Simulation summary

Crystal, Symmetry, Theory, Density [g/cm³], Energy above competing phases [meV/atom], Cohesive energy [eV/atom]
ZnInSbTe, "Pmn21, no. 31", r2SCAN+rVV10, 5.68, 28, 2.75
Sb2TeI2O15, "R3c, no. 161", r2SCAN+rVV10, 6.28, 32, 3.49
caesium dibromochloride, "R3m, no. 160", r2SCAN+rVV10, 4.01, 14, 2.48
Eu3MgSi2O8, "P-3, no. 147", r2SCAN meta-GGA, 6.22, 8, 6.07